First-principles data

| crystal | system | method | remark | effective coordination number of Sm | average first-shell bond length of Sm [Å] | effective coordination number of Hf | average first-shell bond length of Hf [Å] | effective coordination number of O | average first-shell bond length of O [Å] |
|---|---|---|---|---|---|---|---|---|---|
| P42/nmc tetragonal HfO2, Sm on 6.25% of cation sites, compensating O vacancies on 1.56% of O sites | zero pressure, one Hf30Sm2O63 SQS | r2SCAN+rVV10 | the tetragonal cell is distorted, and is tetragonal only on average | 7.8 | 2.371 | 6.7 | 2.139 | 3.4 | 2.150 |